First-principles data

- Ga1 In1 O4 Zn1 (R3m, #160), As_Zn, ordered model, charge +3, no free-carrier scattering, 1e20 defects/cm³: r2SCAN + T-matrix and Boltzmann transport (remark: this method missed its lab check on dopants that give free carriers; the defect's scattering is probably a little low; the real, disordered material conducts heat much less well) average inverse relaxation time for phonon-defect scattering at 0.5 THz 0.11 ns⁻¹, average inverse relaxation time for phonon-defect scattering at 1 THz 2.7 ns⁻¹